Calculated properties

| formula | system | method | remark | result |
|---|---|---|---|---|
| bixbyite In2O3 | Mg(In)-Al(In) associate, charge 0, spin 1/2, on the In site with 6 O at a mean 2.18 Å and the In site with 6 O at a mean 2.19 Å, about C1 symmetry, nucleus: Al with 6 O at 1.92 to 2.02 Å, part of the defect, 1.97 Å from the atom with the most spin | r2SCAN on HSE06 geometries | a lower, rearranged state exists; the isotropic part lacks core polarization | a_iso(²⁷Al) -20.5 MHz; b(²⁷Al) = (A∥ − A_iso)/2 0.62 MHz |
| 3/4-ML F-covered GaN(0001) (ML = one F per top Ga) after uptake of 7.6 HF per nm² | 1.05 nm² cell | HSE06//r2SCAN+rVV10 | a rebuilt layer, which a real surface needn't reach; the polar slab has an unscreened field | vacuum level shift relative to the unmodified surface, referenced to the electrostatic potential deep in the slab -0.28 eV |
| reaction [Rh(NH3)2(H2O)4]³⁺ + NH3 ⇌ [Rh(NH3)3(H2O)3]³⁺ + H2O in aqueous solution | - | ωB97M-V/SMD//B3LYP-D4 with 12 explicit outer waters plus a DLPNO-CCSD(T) correction found without them | the same calculation in ωB97M-V/SMD missed its lab check; the method's mean absolute error on like measurements is 2.3 log units | log10 K_assoc at T = 25 °C 9.4 |
| Ir(111), with a quarter layer of O in fcc hollows (2×2) | Br atom (in Br3Ti; bonded to Ti, and to Ir of the surface; one of 2 alike) of reacted TiBr4 (split into Br3Ti (on Ir and O) and Br (on Ir)), coverage 0.98 per nm² | PBEsol ΔSCF on r2SCAN+rVV10 geometries | not checked against measurements; other products may be lower | ΔBE(Br 3d5/2) vs. Br bonded to Ti in TiBr4(g) (adsorbate-free surface work function Φ added) -2.03 eV |